DFT results

Within SCAN, Si$_{2}$GeO$_{6}$ in No. 5 (remark: doubtful: it includes the strain energy of another functional's geometry) is found to have an energy of mixing from SiO2 and GeO2 in the P3221 structure of 9.818 meV/atom.